orthorhombic Sr5VN5 [Pbcm, no. 57]
functional: r2SCAN meta-GGA
hole mass parallel to the c-axis: 3.3 m_e
m*h,b: 4.6 m_e
a-axis hole effective mass: 16 m_e

Ca4Ti4GeSi3O20 [P1]
functional: r2SCAN meta-GGA
elastic constant C24: 1.7 GPa
elastic constant C25: 0.6 GPa
elastic constant C26: -4.8 GPa
elastic constant C34: 0.3 GPa
elastic constant C35: 0.3 GPa
elastic constant C36: 10.6 GPa

CoI2·2H2O [P-1]
functional: r2SCAN+U+rVV10
density-of-states mass of conduction electrons: 15 m_e
300 K effective density of conduction-band states NC: 1.4e+21 cm^-3
energy of the next same-spin conduction band above the lowest conduction band: 0.28 eV
hole mass: 0.89 m_e
density of states effective mass of holes: 3.9 m_e
VB effective density of states at room temperature: 2e+20 cm^-3

orthorhombic SrMgAl [Imma, no. 74]
functional: r2SCAN meta-GGA
absorptive part of the interband relative permittivity at 0.5 eV: 63
absorptive part of the interband relative permittivity at 0.75 eV: 46
absorptive part of the interband relative permittivity at 1 eV: 31
absorptive part of the interband relative permittivity at 1.25 eV: 26
absorptive part of the interband relative permittivity at 1.5 eV: 17
absorptive part of the interband relative permittivity at 2 eV: 14

monoclinic InSbS4 [P2/m, no. 10]
functional: r2SCAN+rVV10 shifted to the HSE06 gap
n (λ = 589 nm, E at 15° to c): 2.96
real part of the refractive index for E ∥ b at 589 nm: 3.11
n(589 nm) at 15° from the a axis: 3.19

orthorhombic Ba2CaBiO5 [Cmc2_1, no. 36]
functional: r2SCAN meta-GGA
T_lum (film thickness 10 nm): 92 %
energy width ΔE of the hyperbolic window: 0.77 eV
average imaginary part of the interband relative permittivity (800–2500 nm): 0.29

tetragonal Ho2Ti3Si4 [P4_12_12, no. 92]
functional: r2SCAN meta-GGA
⟨q_Bader⟩(Ho): 1.44 e
⟨q_Bader⟩(Ti): 1.21 e
⟨q_Bader⟩(Si): -1.62 e

cubic ZrMnRh2 [Fm-3m, no. 225]
functional: r2SCAN + spin-orbit coupling
net spin magnetization: 0.90 T

tetragonal MnRh2Ga3 [P4/mmm, no. 123]
functional: r2SCAN + spin-orbit coupling
magnetic anisotropy constant K: 1.05 MJ/m³
magnetic anisotropy energy (MAE): 0.54 meV per magnetic atom

trigonal Ra3MgNb2O9 [P-3m1, no. 164]
functional: r2SCAN meta-GGA
mean Bader basin volume V_Bader of Ra: 23.8 Å³
mean Bader basin volume V_Bader of Mg: 5.0 Å³
mean Bader basin volume V_Bader of Nb: 9.1 Å³
mean Bader basin volume V_Bader of O: 13.4 Å³

tetragonal MoMn2Pd9 [P4/mmm, no. 123]
functional: r2SCAN meta-GGA
mean Bader basin volume V_Bader of Mo: 13.2 Å³
mean Bader basin volume V_Bader of Mn: 11.1 Å³
mean Bader basin volume V_Bader of Pd: 15.9 Å³

AgPO3 [P21/c]
functional: r2SCAN shifted to the HSE06 gap
refractive index in the long-wavelength limit: 1.74
electronic contribution to the dielectric constant: 3.04
real refractive index (589 nm): 1.76
long-wavelength refractive-index anisotropy: 0.055
birefringence (λ = 589 nm): 0.059
reciprocal dispersive power: 50

Ba2SrCu2HgO6 [P4/mmm]
functional: r2SCAN meta-GGA
energy above the convex hull: 1 meV/atom
cohesion energy: 4.46 eV per atom
ρ: 6.58 g/cm³
energy of formation including the spin-orbit interaction: -1.869 eV per atom

SrFe(SeO4)2 [P-1]
functional: r2SCAN+U
elastic constant C45: 1.3 GPa
elastic constant C46: -1.4 GPa
elastic constant C56: -9.5 GPa

triclinic LiNpVO6 [P-1, no. 2]
functional: r2SCAN+U
electric field gradient Vzz at Li: -0.07 ×10²¹ V/m²
ηQ(Li): 0.30
Li quadrupolar coupling magnitude: 0.068 MHz
highest ν_NQR(Li): 0.034 MHz
electric field gradient Vzz at V: 1.38 ×10²¹ V/m²
ηQ(V): 0.25

cubic MnCr2Se2S2 [F-43m, no. 216]
functional: r2SCAN + spin-orbit coupling
net spin magnetization: 0.50 T
measured: MnCr2Se2S2 (spinel, Fd-3m): saturation moment per atom 0.369 μB (1.5 K, extrapolated to zero field, magnetization)